First-principles data

A Si_N center in w-AlN (charge 0, spin 1/2, about C1 symmetry, nucleus: Al with 3 N at 1.87 to 1.88 Å and 1 Si at 2.22 Å, 2.22 Å from the atom with the most spin) was studied in r²SCAN on HSE06 geometries, where its quadrupole coupling eQVzz/h of ²⁷Al equals -2.65 MHz and its net spin on the atom (in its Voronoi cell) equals 0.010 electrons.

Interstitial Fe in α-Al2O3 (R-3c) (charge 0, spin 1, about S6 symmetry, nucleus: Al with 6 O at 1.84 to 1.98 Å, 3.68 Å from the atom with the most spin, mean of 6 alike) was studied in r²SCAN on HSE06 geometries, where its quadrupole coupling eQVzz/h of ²⁷Al equals -3.23 MHz and its net spin on the atom (in its Voronoi cell) equals 0.002 electrons.

Within PBEsol on HSE06 geometries, a nearest-neighbor N_O–Al_Hf pair in m-HfO2 (charge +1, spin 1/2, on the O site with 3 Hf at a mean 2.08 Å, about C1 symmetry, nucleus: Al with 4 O at 1.86 to 1.89 Å and 1 N at 1.88 Å, part of the defect, 1.88 Å from the atom with the most spin) (remark: this charge is never the stable one) is found to have a quadrupole coupling eQVzz/h of ²⁷Al of -10.7 MHz and a net spin on the atom (in its Voronoi cell) of 0.000 electrons.